Calculated properties

PBEsol gives a free-standing 2D crystal of monoclinic Hf3ZrSe8 (#10) (2 layers) an ionization energy of 5.5 eV.
HSEsol predicts that a neutral vacancy on the Se sublattice (3-fold site) in a sheet of Bi2Se3 (35-atom cell) (remark: doubtful) has an ionization energy of 5.7 eV.
HSE06 gives a sheet of W3S5Se (remark: doubtful) an ionization energy of 5.8 eV.
LDA gives a sheet of HfSSe (P3m1) (5 layers) (remark: doubtful) an ionization energy of 5.9 eV.
LAK predicts that a free-standing 2D crystal of orthorhombic BN (#42) (2 layers) has an ionization energy of 6.0 eV.
HSE06@PBE predicts that a (11-20) film of CdZnO2 (about 8 Å thick (on the ordered crystal's own axes), with Mg for the outermost Cd) has an ionization energy of 7.0 eV.
HSE06 gives a sheet of TiS3 an ionization energy of 5.8 eV.
PBEsol gives the (11-20) face of trigonal InGaSb2 (#156) (6.7 Å film) an ionization energy of 4.9 eV.